Calculated properties

monoclinic Sc₈RhPd₂ (C2/m) | r²SCAN | nearest neighbours (Sc–Pd) 2.62 Å | nearest neighbours (Sc–Rh) 2.72 Å
rhombohedral Y₄Rh₉Ga₅ (R-3m) | r²SCAN | interband ε2 (0.5 eV) 78 | interband ε2 (0.75 eV) 56 | interband ε2 (1 eV) 44 | interband ε2 (1.25 eV) 36 | interband ε2 (1.5 eV) 30 | interband ε2 (2 eV) 22
tetragonal Pd₅Cu₄Ag (P4/mmm) | r²SCAN | bulk modulus 163 GPa
Cu3AlTe4 (P-43m) | r²SCAN | colour CIELAB (L*) 40 | colour CIELAB (a*) -7 | colour CIELAB (b*) -19 | colour CIELAB (C*) 21
monoclinic CsRb₃Cu₂P₂ (Pm) | r2SCAN+rVV10 | nearest neighbours (Cu–P) 2.22 Å | nearest neighbours (Rb–Cu) 3.47 Å | nearest neighbours (Rb–P) 3.47 Å | nearest neighbours (Cs–Cu) 3.53 Å
Sc2Hf2Rh3 (R-3m) | r²SCAN | unscreened plasma energy of free electrons 4.05 eV | least unscreened plasma energy over polarisations 3.24 eV | lowest plasmon 12.11 eV | sunlight absorbed by an opaque piece 49 % | daylight through a 10 nm film 29 % | width of hyperbolic range 0.00 eV
monoclinic YCu₂Br₆ (C2/c) | r2SCAN+U+rVV10 | magnetic moment 0.00 μB/atom
monoclinic K₂Pb₂US₆ (C2/m) | HSE06 | theoretical band gap 1.99 eV